Computed values

| crystal | system | method | remark | N 1s BE (vs. E_vac of the adsorbate-free surface, one-point calibration to experiment) [eV] |
|---|---|---|---|---|
| non-crystalline HfO₂ carrying 6.7 OH per nm² of surface | N atom (bonded to 2 C and Al; accepting an H bond from O) of intact adsorbed Al(NMe2)3, surface concentration Γ = 0.84 nm⁻² | HSE06 ΔSCF on r2SCAN+rVV10 geometries | its lab check passed, but had no case like this; one small patch, and a learned potential made the glass; at best metastable, as a reacted form is lower | 402.92 |